Measurements on bulk NbTe2 (phase not stated) find a band gap of 0 eV (metallic, no gap). A two-dimensional (2D) nanosheet of 2H-niobium ditelluride (space group P6₃/mmc, No. 194) (3-layer slab) was studied in r2SCAN+rVV10, where its calculated band gap equals 0.00 eV.
The (10-11) surface plane of Au₂Sn₃ (space group R-3c, No. 167) (11.7 Å thick layer) was studied in PET-OMat-S (machine-learned potential), where its surface energy equals 0.37 J/m2.
The (110) surface of TaMn2Si (space group Fm-3m) (4.1 Å film) was studied in PBEsol+SOC, where its surface energy equals 2.56 J/m2.
Within r2SCAN+SOC, the (001) surface of CaIrGa4 (space group Pmma) (13.8 Å film) is found to have a work function of 3.34 eV.